With SCAN, we obtain for AgIn (space group P4mm) (initial symmetry P4mm) (remark: doubtful: it includes the strain energy of another functional's geometry) a formation energy per atom of 0.02 eV per atom.

With HSE06, we obtain for PbMgS2 (space group Pmmn) (on the lattice of BaMgS2) a calculated Eg of 2.09 eV.

With PBEsol, we obtain for Rb2AgP (space group Cmcm) an effective mass of electrons of 0.37 mₑ.

With r2SCAN, we obtain for wolframite-type indium orthovanadate (space group P2/c) (under biaxial strain of +2% in the (100) plane, other dimensions fixed) a directionally averaged hole effective mass (harmonic mean) of 1.300 mₑ, an elastic strain energy of 9.778 meV atom⁻¹ and an average in-plane stress (tensile positive) of 7.325 GPa.

Calculations on In2BNP2 (space group Cm) with PBEsol yield a N(E) within ~0.2 eV of EF of 0.064 states/eV per atom.

With r2SCAN, we obtain for HfCuGa2 (space group Cmcm) (at 4 GPa) a N(E) within ~0.2 eV of EF of 0.420 states/eV per atom.

Calculations on ordered Ge0.75Sn0.25Se0.5Te0.5 (space group P4mm) (uniaxial strain ∥ [110]: -1.6%) with r2SCAN yield an elastic strain energy of 3.435 meV atom⁻¹ and a uniaxial tensile stress (negative in compression) of -2.471 GPa.

With MS2, we obtain for Zr3PtNiMnAl3 (space group P-6) (remark: doubtful) a N(E) within ~0.2 eV of EF of 0.631 states/eV per atom.

With PBEsol, we obtain for RbMgCrI6 (space group P312) an atomic volume of 41.1 Å³/atom.

Calculations on Al5Ni4 (space group I4/mmm) with PBEsol yield a calculated Eg of 0.00 eV.

Calculations on CaCuSb2 (space group P4/nmm) with PBEsol yield a formation energy per atom of -0.51 eV per atom.

With optPBE-vdW, we obtain for WCrNi (space group Imma) (biaxial ε∥ = -2%, (010) plane) a calculated Eg of 0.00 eV.